{"compound": "PdCo2PtGe2", "space_group": "P3m1", "method": "HLE17", "density of states within about 0.2 eV of the Fermi level [states/eV per atom]": 0.659}
{"compound": "F5ScSn", "space_group": "Immm", "method": "HSE06+BSE", "binding energy of the lowest direct exciton [eV]": 0.851, "energy of the lowest bright exciton [eV]": 4.198, "refractive index at 589 nm with excitons": 1.784}
{"compound": "Ag3AsSSe3", "space_group": "Cm", "method": "PBEsol", "density [g/cm³]": 5.852, "mean distance to the nearest neighbour [Å]": 2.380, "lattice constant a [Å]": 8.796, "lattice constant b [Å]": 8.130, "lattice constant c [Å]": 6.864, "β of the conventional cell [°]": 129.5}
{"compound": "Al7P6Sb", "space_group": "Cm", "system": "+0.75% uniaxial strain along [010]", "method": "r²SCAN", "volume [Å³/atom]": 21.7}
{"compound": "InAl4P2As3", "space_group": "I-4m2", "method": "LDA", "energy of formation [eV/atom]": -0.47}
{"compound": "BaBiLi", "space_group": "P63/mmc", "method": "PBEsol", "mean electron mass [m_e]": 0.30}
{"compound": "Ba3MoN3", "space_group": "Cmcm", "method": "HSE06", "calculated band gap [eV]": 0.00}
{"compound": "FeIn2Rh4Zn", "space_group": "P4/mmm", "method": "LDA", "net moment [μB/atom]": 0.54}
{"compound": "Ba2Ca4TiO8", "space_group": "I4/mmm", "system": "on the lattice of Ba2Sr4TiO8", "method": "r²SCAN", "mean distance to the nearest neighbour [Å]": 2.329, "mean distance from the Ca site to its 6 nearest neighbours [Å]": 2.599}
{"compound": "SbSe2", "space_group": "C2/m", "system": "initialized in the C2 phase", "method": "r2SCAN+rVV10", "remark": "doubtful: it includes the strain energy of another functional's geometry", "energy relative to the C2/m structure [meV/atom]": 0.49}
{"compound": "Ba2Mo2NO5", "space_group": "P4/mmm", "method": "r²SCAN", "volume [Å³/atom]": 13.2}
{"compound": "MnS2 (manganese disulfide)", "space_group": "P63mc", "system": "-3.6% biaxial (0001) strain at constant perpendicular cell length", "method": "rev-vdW-DF2", "mean distance to the nearest neighbour [Å]": 2.294, "shortest distance from Mn to its first shell of neighbours [Å]": 2.291, "longest distance from Mn to its first shell of neighbours [Å]": 2.300}
{"compound": "BaO6PbTi2", "space_group": "Pmm2", "method": "r²SCAN", "remark": "without LO-TO splitting", "top optical phonon [cm-1]": 781}
{"compound": "HfMn4Ti3", "space_group": "Fmmm", "method": "SevenNet-0 (machine-learned potential)", "energy of formation [eV/atom]": -0.28}
{"compound": "CoFeV8Zn2", "space_group": "I4/mmm", "method": "PET-OMat-S (machine-learned potential)", "bulk modulus [GPa]": 167}
{"compound": "Fe6GaGe", "space_group": "P4/mmm", "method": "PBEsol", "lowest optical phonon at the zone centre (negative if imaginary) [cm⁻¹]": 151.1}
{"compound": "LiLuTe2", "space_group": "R-3m", "method": "HSE06", "mean electron mass [m_e]": 0.36}
{"compound": "Fe3Sn2", "space_group": "R-3m", "system": "at 1.5 GPa", "method": "PBEsol+DMFT", "largest lasting moment of a d shell in the paramagnet [μB]": 1.442, "largest instantaneous moment of a d shell [μB]": 2.146, "mass enhancement of the quasiparticles": 3.481}
{"compound": "Al2AsGa2P3", "space_group": "P3m1", "method": "HSE06", "calculated band gap [eV]": 2.13}
{"compound": "Ge2SeSnTe2", "space_group": "P-3m1", "system": "+3% biaxial strain parallel to (11-20)", "method": "PBEsol", "volume [Å³/atom]": 27.0}
{"compound": "I6Pb2Sn", "space_group": "R-3m", "method": "r²SCAN", "mean electron mass [m_e]": 0.39}
{"compound": "Ti4AlC2O", "space_group": "P-6m2", "system": "on the lattice of Ti4GaC2O", "method": "PBEsol+DMFT", "calculated band gap [eV]": 0.00}
{"compound": "AlAuCd2Te4", "space_group": "I-42m", "method": "PBEsol", "lowest optical phonon at the zone centre (negative if imaginary) [cm⁻¹]": 26.33}
{"compound": "AuCuRb2Se2", "space_group": "C2/m", "method": "PET-OMAD-S+D3(BJ) (machine-learned potential)", "energy of formation [eV/atom]": -0.59}